Calculations on one B atom captured by the Ti monovacancy in TiAlN2 in No. 141 with PBEsol on rescaled r2SCAN geometries (remark: not checked against measurements; the lone vacancy reconstructs, with one Al atom moved from its own site to a site of Ti) yield a log10 of the vacancy concentration per host atom required to trap 50% of the B at 100 °C of -55.3, a log10 of the vacancy concentration per host atom required to trap 50% of the B at 400 °C of -30.7 and a log10 of the vacancy concentration per host atom required to trap 50% of the B at 800 °C of -19.3.